Calculated properties

Within DFT (r2SCAN), Co6RhPt (Pmma) is found to have a total magnetic moment per atom of 1.55 μB/atom.

Within DFT (r2SCAN), Ba3LaGaIr2O12 (R3m) (remark: the magnetic order is undecided) is found to have a total magnetic moment per atom of 0.00 μB/atom.

LiBe3AlC2H2 (P63mc) was studied in DFT (r2SCAN), where its total magnetic moment per atom equals 0.00 μB/atom.

Cr3Rh5 (Amm2) was studied in DFT (r2SCAN), where its total magnetic moment per atom equals 0.22 μB/atom.

Ni6TiO8 (Fm-3m) was studied in r2SCAN+U, where its total magnetic moment per atom equals 0.00 μB/atom.

Within HSE06+D3, FeSnSe3 (P-1) is found to have a total magnetic moment per atom of 0.00 μB/atom.

Within DFT (r2SCAN), Ti4Fe3Rh4Sn4 (P-43m) is found to have a total magnetic moment per atom of 0.11 μB/atom.

Within DFT (r2SCAN), Li3CaAgSeI4 (P3m1) is found to have a total magnetic moment per atom of 0.00 μB/atom.

Within HSE06+D3, MgV2Se4 (C2/m) (remark: the magnetic order is undecided) is found to have a total magnetic moment per atom of 0.57 μB/atom.

Within DFT (r2SCAN), bismuth zinc titanate (Bi2ZnTiO6) (R3) is found to have a total magnetic moment per atom of 0.00 μB/atom.

Ca3AlAs3 (Pnma) was studied in DFT (r2SCAN), where its total magnetic moment per atom equals 0.00 μB/atom.

Y2Rh3Si5 (C2/c) was studied in DFT (r2SCAN), where its total magnetic moment per atom equals 0.00 μB/atom.

Al2GeSiTe6 (Cc) was studied in r2SCAN+rVV10, where its total magnetic moment per atom equals 0.00 μB/atom.

Within DFT (r2SCAN), Li2IrTeSe5 (P1) (remark: the magnetic order is undecided) is found to have a total magnetic moment per atom of 0.08 μB/atom.

Ni6Pd8In (Cmmm) was studied in DFT (r2SCAN) (remark: the magnetic order is undecided), where its total magnetic moment per atom equals 0.39 μB/atom.

La5RuSn3 (P63/mcm) was studied in DFT (r2SCAN), where its total magnetic moment per atom equals 0.00 μB/atom.

ZnNi3FeRuO8 (R3m) was studied in r2SCAN+U, where its total magnetic moment per atom equals 0.00 μB/atom.

Within DFT (r2SCAN), YMgTiN3 (Pnma) is found to have a total magnetic moment per atom of 0.00 μB/atom.

Within r2SCAN+rVV10, AuGaTiS4 (C2/m) is found to have a total magnetic moment per atom of 0.00 μB/atom.

Within r2SCAN+rVV10, Cs6O(NO3)(N3)3 (R-3c) is found to have a total magnetic moment per atom of 0.00 μB/atom.

chromium tantalate (CrTaO4) (Pmmm) was studied in DFT (r2SCAN) (remark: the magnetic order is undecided), where its total magnetic moment per atom equals 0.49 μB/atom.

BaZr4Si2 (P-1) was studied in DFT (r2SCAN) (remark: the magnetic order is undecided), where its total magnetic moment per atom equals 0.00 μB/atom.

Within DFT (r2SCAN), Co5Ti7N6 (P4/mmm) is found to have a total magnetic moment per atom of 0.43 μB/atom.

YAu3O6 (P-1) was studied in DFT (r2SCAN), where its total magnetic moment per atom equals 0.00 μB/atom.

Within r2SCAN+U, NbMoO4 (I41md) is found to have a total magnetic moment per atom of 0.00 μB/atom.

Pd5C3Bi (P-3m1) was studied in DFT (r2SCAN), where its total magnetic moment per atom equals 0.00 μB/atom.

Within r2SCAN+rVV10, Ga2AlSbSe3 (Cm) is found to have a total magnetic moment per atom of 0.00 μB/atom.

Within DFT (r2SCAN), Zr2GeN4 (Pbam) is found to have a total magnetic moment per atom of 0.00 μB/atom.

magnesium telluride (MgTe) (P42/mmc) was studied in r2SCAN+rVV10, where its total magnetic moment per atom equals 0.00 μB/atom.

TcRu3 (P63/mmc) was studied in DFT (r2SCAN), where its total magnetic moment per atom equals 0.00 μB/atom.

Within DFT (r2SCAN), HfRh6Zn5 (Cmmm) is found to have a total magnetic moment per atom of 0.00 μB/atom.

Within r2SCAN+rVV10, indium(III) telluride (In2Te3) (P2/m) is found to have a total magnetic moment per atom of 0.00 μB/atom.